r²SCAN+rVV10 predicts that a (011)-oriented surface of Zn2NI (space group Pnma, orthorhombic) has a surface energy σ of 0.64 J m-2. r²SCAN predicts that the (11-22) surface of YAgPb (space group P-62m) has a surface energy σ of 1.06 J m-2.